Computed values

DFT-PBEsol run on CaPd2P2 (I4/mmm, no. 139), (100) facet, film 6.2 angstroms in thickness finished: nearest-neighbor distance averaged over all atoms = 2.427 angstrom, extent of the slab's atomic coordinates along the surface normal = 4.386 angstrom, min. internuclear distance = 2.176 angstrom
DFT-PBE run on vacancy-ordered double perovskite Cs2TeCl6, (111) facet, film 6.2 angstroms in thickness finished: nearest-neighbor distance averaged over all atoms = 2.809 angstrom, extent of the slab's atomic coordinates along the surface normal = 2.941 angstrom, min. internuclear distance = 2.571 angstrom
DFT-PBE run on ordered Ge0.5Si0.5O2 (P21, no. 4), (100) facet, film 4.4 angstroms in thickness finished: nearest-neighbor distance averaged over all atoms = 1.658 angstrom, extent of the slab's atomic coordinates along the surface normal = 2.490 angstrom, min. internuclear distance = 1.621 angstrom
DFT-PBEsol run on MgNi4S6 (R-3, no. 148), (0001) facet, film 5.3 angstroms in thickness finished: nearest-neighbor distance averaged over all atoms = 2.254 angstrom, extent of the slab's atomic coordinates along the surface normal = 4.439 angstrom, min. internuclear distance = 2.219 angstrom
DFT-PBE run on EuMnO2 (R-3m, no. 166), (11-20) facet, film 3.4 angstroms in thickness (remark: not the ground state) finished: nearest-neighbor distance averaged over all atoms = 2.053 angstrom, extent of the slab's atomic coordinates along the surface normal = 2.010 angstrom, min. internuclear distance = 1.983 angstrom
DFT-r2SCAN run on zircon ThGeO4, (110) facet, film 12.8 angstroms in thickness finished: nearest-neighbor distance averaged over all atoms = 1.855 angstrom, extent of the slab's atomic coordinates along the surface normal = 12.18 angstrom, min. internuclear distance = 1.750 angstrom
DFT-PBEsol run on AgAl6 (C2/m, no. 12), (100) facet, film 4.3 angstroms in thickness finished: nearest-neighbor distance averaged over all atoms = 2.720 angstrom, extent of the slab's atomic coordinates along the surface normal = 3.262 angstrom, min. internuclear distance = 2.677 angstrom
DFT-PBE run on HfTiSi2, (100) film, about 7 Å thick (on the ordered crystal's own axes), with V for the outermost Ti finished: nearest-neighbor distance averaged over all atoms = 2.488 angstrom, thickness excluding van der Waals radii = 5.771 angstrom, minimum distance d_min from a substitution site to any atom in the rest of the slab = 2.425 angstrom
DFT-PBEsol run on CaTlScN2 (R3m, no. 160), (11-20) facet, film 3.4 angstroms in thickness finished: nearest-neighbor distance averaged over all atoms = 2.063 angstrom, extent of the slab's atomic coordinates along the surface normal = 1.733 angstrom, min. internuclear distance = 1.909 angstrom
DFT-PBEsol run on NiCuAl2 (P4/mmm, no. 123), (110) facet, film 4.1 angstroms in thickness finished: nearest-neighbor distance averaged over all atoms = 2.467 angstrom, extent of the slab's atomic coordinates along the surface normal = 2.147 angstrom, min. internuclear distance = 2.436 angstrom
DFT-PBE run on TlCl (Fm-3m, no. 225), (001) facet, film 13.1 angstroms in thickness finished: nearest-neighbor distance averaged over all atoms = 3.038 angstrom, extent of the slab's atomic coordinates along the surface normal = 9.810 angstrom, min. internuclear distance = 3.031 angstrom
DFT-PBE run on InBP2 (R3m), (11-20) surface, 3.7 Å film finished: nearest-neighbor distance averaged over all atoms = 2.050 angstrom, extent of the slab's atomic coordinates along the surface normal = 2.698 angstrom, min. internuclear distance = 1.873 angstrom
rVV10 run on PbS, (001) film, ca. 12 Å thick, outermost lead exchanged for tin finished: nearest-neighbor distance averaged over all atoms = 2.723 angstrom, thickness excluding van der Waals radii = 8.948 angstrom, minimum distance d_min from a substitution site to any atom in the rest of the slab = 2.684 angstrom
DFT-PBEsol run on α-CuInSe2, (110) facet, film 8.2 angstroms in thickness finished: nearest-neighbor distance averaged over all atoms = 2.404 angstrom, extent of the slab's atomic coordinates along the surface normal = 6.654 angstrom, min. internuclear distance = 2.308 angstrom
DFT (LDA) run on TiAl2 (I41/amd), (001) surface, 12.0 Å film finished: nearest-neighbor distance averaged over all atoms = 2.683 angstrom, extent of the slab's atomic coordinates along the surface normal = 10.17 angstrom, min. internuclear distance = 2.643 angstrom
DFT-PBE run on NiAgCu4 (Cm, no. 8), (010) facet, film 3.7 angstroms in thickness finished: nearest-neighbor distance averaged over all atoms = 2.486 angstrom, extent of the slab's atomic coordinates along the surface normal = 2.452 angstrom, min. internuclear distance = 2.424 angstrom
DFT-PBEsol run on GaAlAsSb (R3m), (11-20) surface, 8.4 Å film finished: nearest-neighbor distance averaged over all atoms = 2.503 angstrom, extent of the slab's atomic coordinates along the surface normal = 7.277 angstrom, min. internuclear distance = 2.444 angstrom
DFT-r2SCAN run on Ga2AlAs3 (P3m1, no. 156), (11-20) facet, film 8.0 angstroms in thickness finished: nearest-neighbor distance averaged over all atoms = 2.433 angstrom, extent of the slab's atomic coordinates along the surface normal = 6.508 angstrom, min. internuclear distance = 2.419 angstrom
DFT-PBE run on D019 Mg0.25Cd0.75, (0001) facet, film 12.6 angstroms in thickness finished: nearest-neighbor distance averaged over all atoms = 3.149 angstrom, extent of the slab's atomic coordinates along the surface normal = 10.59 angstrom, min. internuclear distance = 3.136 angstrom
DFT-PBEsol run on orthorhombic PtSi, (100) facet, film 13.9 angstroms in thickness finished: nearest-neighbor distance averaged over all atoms = 2.396 angstrom, extent of the slab's atomic coordinates along the surface normal = 12.97 angstrom, min. internuclear distance = 2.345 angstrom
DFT-PBE run on Y2ScNbO7 (Cm), (010) surface, 9.6 Å film finished: nearest-neighbor distance averaged over all atoms = 1.960 angstrom, extent of the slab's atomic coordinates along the surface normal = 8.266 angstrom, min. internuclear distance = 1.820 angstrom
rev-vdW-DF2 run on AuTlI4 (P21/c, no. 14), sheet, 2-layer finished: nearest-neighbor distance averaged over all atoms = 2.809 angstrom, thickness excluding van der Waals radii = 10.30 angstrom, average layer-to-layer distance = 6.470 angstrom
DFT-PBEsol run on PdAu, (11-20) film, ca. 8 Å thick, outermost gold exchanged for copper finished: nearest-neighbor distance averaged over all atoms = 2.583 angstrom
DFT-PBEsol run on TiSiC2 (P63mc, no. 186), (11-20) facet, film 6.4 angstroms in thickness finished: nearest-neighbor distance averaged over all atoms = 1.867 angstrom, extent of the slab's atomic coordinates along the surface normal = 5.050 angstrom, min. internuclear distance = 1.800 angstrom
DFT-PBE run on L12 PtNi3 (Pm-3m), (111) surface, 8.4 Å film finished: nearest-neighbor distance averaged over all atoms = 2.542 angstrom, extent of the slab's atomic coordinates along the surface normal = 6.348 angstrom, min. internuclear distance = 2.524 angstrom
DFT-PBEsol run on BaSrF2I2 (R-3m, no. 166), (11-20) facet, film 6.4 angstroms in thickness finished: nearest-neighbor distance averaged over all atoms = 2.832 angstrom, extent of the slab's atomic coordinates along the surface normal = 5.440 angstrom, min. internuclear distance = 2.322 angstrom
DFT-PBE run on PtNiSi2 (Pmn21, no. 31), (100) facet, film 7.0 angstroms in thickness finished: nearest-neighbor distance averaged over all atoms = 2.321 angstrom, extent of the slab's atomic coordinates along the surface normal = 5.236 angstrom, min. internuclear distance = 2.245 angstrom
DFT-PBE run on rhombohedral Sb, (10-11) facet, film 7.2 angstroms in thickness finished: nearest-neighbor distance averaged over all atoms = 2.969 angstrom, extent of the slab's atomic coordinates along the surface normal = 5.235 angstrom, min. internuclear distance = 2.969 angstrom
PBE+D3(BJ) run on WSeS (C2/m, no. 12), sheet, 1L finished: nearest-neighbor distance averaged over all atoms = 2.449 angstrom, thickness excluding van der Waals radii = 3.468 angstrom, a = 3.222 angstrom, cell length b = 5.566 angstrom
DFT (LDA) run on fluorite-type CoSi2 (Fm-3m), (111) surface, 15.3 Å film finished: nearest-neighbor distance averaged over all atoms = 2.277 angstrom, extent of the slab's atomic coordinates along the surface normal = 13.57 angstrom, min. internuclear distance = 2.260 angstrom
DFT-PBEsol run on CsCl-type CoFe, (110) facet, film 7.9 angstroms in thickness finished: nearest-neighbor distance averaged over all atoms = 2.380 angstrom, extent of the slab's atomic coordinates along the surface normal = 5.988 angstrom, min. internuclear distance = 2.332 angstrom
PBE+D3(BJ) run on NbO2 (P63/mmc, no. 194), sheet, 2-layer finished: nearest-neighbor distance averaged over all atoms = 2.077 angstrom, thickness excluding van der Waals radii = 7.261 angstrom, average layer-to-layer distance = 4.904 angstrom